Computed values

Crystal & System & Method & Remark & Nuclear quadrupole coupling constant C_Q of ¹⁷O [MHz] \\
\hline
melt-quenched amorphous InGaZnO$_{4}$ (quench rate 270 K/ps) & O atom (bonded to 2 In, 1 Ga and 1 Zn; to 1 In, 1 Ga and 1 Zn without the defect; 3.91 Å from the defect) at interstitial H (charge -1; as a hydroxyl; nearest metals Ga at 2.3 Å, Ga at 2.3 Å, Zn at 2.4 Å, Zn at 2.5 Å and In at 3.2 Å) & HSE06 on r2SCAN geometries & such values missed their lab check; a learned potential made the glass; metals trap two of the electrons, and in HSE06 such forms are almost never as stable as charge +1; includes a lasting rearrangement of the glass & 2.91 \\